## cubic Y2O3 [Ia-3], Ca on Y's site next to F on O's site, charge -1, spin 1/2, on the Y site with 6 O at a mean 2.28 Å, about C1 symmetry, nucleus: Ca with 5 O at 2.27 to 2.38 Å and 1 F at 2.30 Å, part of the defect, 4.24 Å from the atom with the most spin
PBEsol on HSE06 geometries results
remark: the isotropic part lacks core polarization
isotropic ⁴³Ca hyperfine coupling a: -3.47 MHz
anisotropic ⁴³Ca hyperfine constant b (A∥ = a + 2b): -0.08 MHz

## β-Ga2O3 [C2/m, no. 12], Ca–Al defect pair (Ca_Ga–Al_Ga), charge +1, spin 1, on the Ga site with 6 O at a mean 2.00 Å and the Ga site with 6 O at a mean 2.00 Å, about C1 symmetry, nucleus: Ca with 6 O at 2.12 to 2.31 Å, part of the defect, 2.31 Å from the atom with the most spin
HSE06 results
remark: the isotropic part lacks core polarization
isotropic ⁴³Ca hyperfine coupling a: 2.61 MHz
anisotropic ⁴³Ca hyperfine constant b (A∥ = a + 2b): -0.22 MHz

## alpha-GaN, Ca–Be defect pair (Ca_Ga–Be_Ga), charge -1, spin 1/2, about C1 symmetry, nucleus: Ca with 4 N at 2.20 to 2.25 Å, part of the defect, 2.25 Å from the atom with the most spin
DD-PBE0 on HSE06 geometries results
remark: the isotropic part lacks core polarization
isotropic ⁴³Ca hyperfine coupling a: -20.4 MHz
anisotropic ⁴³Ca hyperfine constant b (A∥ = a + 2b): -6.85 MHz

## baddeleyite-type HfO2, S–Ca defect pair (S_O–Ca_Hf), charge +1, spin 1/2, on the O site with 3 Hf at a mean 2.08 Å, about C1 symmetry, nucleus: Ca with 6 O at 2.15 to 2.42 Å and 1 S at 2.68 Å, part of the defect, 2.68 Å from the atom with the most spin
PBEsol on HSE06 geometries results
remark: this charge is never the stable one; the isotropic part lacks core polarization
isotropic ⁴³Ca hyperfine coupling a: -0.44 MHz
anisotropic ⁴³Ca hyperfine constant b (A∥ = a + 2b): -0.90 MHz